(0001)-oriented wurtzite Al<sub>0.75</sub>Sc<sub>0.25</sub>N between shorted (110)-oriented molybdenum electrodes, monodomain layer 8 cation planes thick, lower-fraction cation ordered into zigzag chains, abrupt junctions, bcc Mo strained to be commensurate with the layer by PBEsol on r2SCAN+rVV10 geometries (remark: the same calculation in HSE06 missed its lab check; the electrode is strained by up to 6.3%) -> electron barrier (interface that the polarization points away from) 1.18 eV, electron barrier (interface that the polarization points toward) 1.92 eV, hole barrier (interface that the polarization points away from) 2.48 eV, hole barrier (interface that the polarization points toward) 1.74 eV
short-circuited V(001)/BaTiO<sub>3</sub>(001)/V(001) capacitor with a tetragonal P4mm film, 16 cation planes thick, ending in TiO2 below and BaO above, bcc V strained to fit the film, abrupt single-domain model, polarized away from the top interface by spin-polarized r2SCAN+rVV10 on geometries relaxed without spin (remark: the same calculation in HSE06 missed its lab check; the electrode is strained by up to 5.9%; carriers spilled into the film in r2SCAN+rVV10, so barriers and fields reflect a pinned band edge, not the interface) -> electron barrier (interface that the polarization points away from) -0.38 eV, electron barrier (interface that the polarization points toward) -0.04 eV, hole barrier (interface that the polarization points away from) 2.60 eV, hole barrier (interface that the polarization points toward) 2.27 eV
short-circuited WN/wz-Al<sub>0.67</sub>Sc<sub>0.33</sub>N/WN heterostructure (N-terminated electrodes, all layers (0001)-oriented), monodomain layer 8 cation planes thick, lower-fraction cation ordered into zigzag chains, abrupt junctions, WN (NiAs prototype) strained to be commensurate with the layer by PBEsol with a finer k-mesh on r2SCAN+rVV10 geometries (remark: the same calculation in HSE06 missed its lab check; an electrode reconstructed; a band edge is near the Fermi level in r2SCAN+rVV10, so carriers may spill into the film) -> electron barrier (interface that the polarization points away from) 2.26 eV, electron barrier (interface that the polarization points toward) 2.62 eV, hole barrier (interface that the polarization points away from) 0.59 eV, hole barrier (interface that the polarization points toward) 0.24 eV
shorted capacitor of monoclinic (P21/c) HfO2 (001) between Ti-ended TiN(111) electrodes, 8 cation planes thick, clamped to the polar phase's lattice, twofold axis a along the polar phase's long axis, rock-salt TiN strained to fit the film, abrupt single-domain model by r2SCAN+rVV10 (remark: the same calculation in HSE06 missed its lab check) -> electron barrier (mean of both interfaces) 0.58 eV, hole barrier (mean of both interfaces) 4.00 eV
(0001)-oriented wurtzite Al<sub>0.67</sub>Sc<sub>0.33</sub>N between shorted (111)-oriented aluminum electrodes, 8 cation planes thick, ordered alloy with zigzag chains of the rarer cation, fcc Al strained to fit the film, abrupt single-domain model, with 1/3 H added for each outermost cation at its top interface, polarized toward the top interface by LDA on r2SCAN+rVV10 geometries (remark: the same calculation in HSE06 missed its lab check; an electrode reconstructed) -> electron barrier (interface that the polarization points away from) 0.56 eV, electron barrier (interface that the polarization points toward) 0.59 eV, hole barrier (interface that the polarization points away from) 2.18 eV, hole barrier (interface that the polarization points toward) 2.16 eV
(001)-oriented polar orthorhombic Hf<sub>0.5</sub>Zr<sub>0.5</sub>O<sub>2</sub> (space group Pca2_1) between short-circuited (110)-oriented molybdenum electrodes, abrupt single-domain model, ordered alloy of 8 cation layers, bcc Mo coherently strained to the film, cubic fluorite as the polarization reference, full Al substitution of the terminal cations and 1/2 O vacancies per terminal cation at the top interface, polarized upward by LDA on r2SCAN+rVV10 geometries (remark: the same calculation in HSE06 missed its lab check) -> electron barrier (interface that the polarization points away from) 1.26 eV, electron barrier (interface that the polarization points toward) 0.72 eV, hole barrier (interface that the polarization points away from) 2.71 eV, hole barrier (interface that the polarization points toward) 3.25 eV
short-circuited SrRuO<sub>3</sub>/PbTiO<sub>3</sub>/SrRuO<sub>3</sub> (001) capacitor with a tetragonal P4mm film and SrO-terminated electrodes, 17 cation-containing layers, TiO<sub>2</sub> facing the electrodes, film at -2% equibiaxial strain, cubic SrRuO<sub>3</sub> perovskite strained into registry with it, atomically abrupt, monodomain by r2SCAN+rVV10 (remark: the same calculation in HSE06 missed its lab check; sensitive to spin; carriers spilled into the film in r2SCAN+rVV10, so barriers and fields reflect a pinned band edge, not the interface) -> electron barrier (interface that the polarization points away from) 1.85 eV, electron barrier (interface that the polarization points toward) -0.49 eV, hole barrier (interface that the polarization points away from) 0.12 eV, hole barrier (interface that the polarization points toward) 2.45 eV
a shorted capacitor of wurtzite GaN (0001) between Ag(111) electrodes, 8 cation planes thick, fcc Ag strained to fit the film, abrupt single-domain model by LDA on r2SCAN+rVV10 geometries (remark: the same calculation in HSE06 missed its lab check; in GaN, electron barriers came out too high and hole barriers too low) -> electron barrier (interface that the polarization points away from) 1.60 eV, electron barrier (interface that the polarization points toward) 0.80 eV, hole barrier (interface that the polarization points away from) 0.40 eV, hole barrier (interface that the polarization points toward) 1.20 eV
a shorted capacitor of polar (Pca21) Hf0.5Zr0.5O2 (111) between Ru(0001) electrodes, 6 cation planes thick, ordered alloy, hcp Ru strained to fit the film, abrupt single-domain model, polarization counted from cubic fluorite, with 1/2 N added for each outermost cation at its top interface, polarized away from the top interface by TASK on r2SCAN+rVV10 geometries (remark: the same calculation in HSE06 missed its lab check) -> electron barrier (interface that the polarization points away from) 2.52 eV, electron barrier (interface that the polarization points toward) 2.41 eV, hole barrier (interface that the polarization points away from) 2.79 eV, hole barrier (interface that the polarization points toward) 2.90 eV
Pca2_1 Hf<sub>0.5</sub>Zr<sub>0.5</sub>O<sub>2</sub>(001) ferroelectric capacitor with Ta(001) electrodes under short-circuit boundary conditions, single-domain ordered-alloy slab with 8 cation planes, bcc tantalum strained to fit it, atomically abrupt interfaces, polarization measured from the cubic fluorite structure by PBEsol with a finer k-mesh on r2SCAN+rVV10 geometries (remark: the same calculation in HSE06 missed its lab check) -> electron barrier (interface that the polarization points away from) 1.14 eV, electron barrier (interface that the polarization points toward) 0.85 eV, hole barrier (interface that the polarization points away from) 2.89 eV, hole barrier (interface that the polarization points toward) 3.18 eV
polar Pca2_1 HfO<sub>2</sub>(001) slab between the N faces of two VN(111) electrodes shorted together, film thickness 8 cation planes, misfit strain taken up by rock-salt VN, sharp interfaces, no domain walls, P measured from cubic fluorite by spin-polarized r2SCAN+rVV10 on geometries relaxed without spin (remark: the same calculation in HSE06 missed its lab check; an electrode reconstructed) -> electron barrier (interface that the polarization points away from) 2.61 eV, electron barrier (interface that the polarization points toward) 4.20 eV, hole barrier (interface that the polarization points away from) 2.46 eV, hole barrier (interface that the polarization points toward) 0.87 eV
wurtzite AlN (0001) film sandwiched between short-circuited SrO-terminated SrRuO<sub>3</sub>(001) electrodes, abrupt single-domain model, 8 cation planes across the film, cubic perovskite SrRuO<sub>3</sub> lattice-matched to the film by strain by PBEsol with a finer k-mesh on r2SCAN+rVV10 geometries (remark: the same calculation in HSE06 missed its lab check; an electrode reconstructed; carriers spilled into the film in r2SCAN+rVV10, so barriers and fields reflect a pinned band edge, not the interface) -> electron barrier (interface that the polarization points away from) 4.38 eV, electron barrier (interface that the polarization points toward) -0.12 eV, hole barrier (interface that the polarization points away from) -0.36 eV, hole barrier (interface that the polarization points toward) 4.14 eV
polar Pca2_1 Hf<sub>0.5</sub>Zr<sub>0.5</sub>O<sub>2</sub>(001) slab between the Ti faces of two TiN(111) electrodes shorted together, ordered alloy, 8 cation layers thick, TiN (NaCl structure) strained to the film's in-plane lattice, single-domain state, abrupt interfaces, polarization zero at cubic fluorite by r2SCAN+rVV10 (remark: the same calculation in HSE06 missed its lab check; the film became distorted at an interface) -> electron barrier (interface that the polarization points away from) 0.85 eV, electron barrier (interface that the polarization points toward) 0.51 eV, hole barrier (interface that the polarization points away from) 3.73 eV, hole barrier (interface that the polarization points toward) 4.06 eV
(001)-oriented polar orthorhombic HfO<sub>2</sub> (space group Pca2_1) between short-circuited (111)-oriented aluminum electrodes, monodomain ferroelectric 8 cation layers thick, fcc Al strained to be commensurate with it, sharp interfaces, zero of polarization at cubic fluorite by r2SCAN+rVV10 (remark: the same calculation in HSE06 missed its lab check; the electrode is strained by up to 7.3%) -> electron barrier (interface that the polarization points away from) 1.78 eV, electron barrier (interface that the polarization points toward) 1.83 eV, hole barrier (interface that the polarization points away from) 3.17 eV, hole barrier (interface that the polarization points toward) 3.12 eV
short-circuited SrRuO<sub>3</sub>/PbZr<sub>0.5</sub>Ti<sub>0.5</sub>O<sub>3</sub>/SrRuO<sub>3</sub> (001) capacitor with a tetragonal P4mm film and RuO<sub>2</sub>-terminated electrodes, 17 cation planes thick, ending in PbO, ordered alloy, cubic perovskite SrRuO3 strained to fit the film, abrupt single-domain model by HSE06 band edges on the r2SCAN+rVV10 line-up (remark: this method missed its lab check; sensitive to spin) -> electron barrier (interface that the polarization points away from) 2.21 eV, electron barrier (interface that the polarization points toward) 1.04 eV, hole barrier (interface that the polarization points away from) 1.34 eV, hole barrier (interface that the polarization points toward) 2.51 eV
a shorted capacitor of polar (Pca21) Hf0.5Zr0.5O2 (001) between Zr(0001) electrodes, 8 cation planes thick, ordered alloy, hcp Zr strained to fit the film, abrupt single-domain model, polarization counted from cubic fluorite by RPBE on r2SCAN+rVV10 geometries (remark: the same calculation in HSE06 missed its lab check; the electrode is strained by up to 6.6%; an electrode reconstructed) -> electron barrier (interface that the polarization points away from) 0.76 eV, electron barrier (interface that the polarization points toward) 1.20 eV, hole barrier (interface that the polarization points away from) 3.39 eV, hole barrier (interface that the polarization points toward) 2.95 eV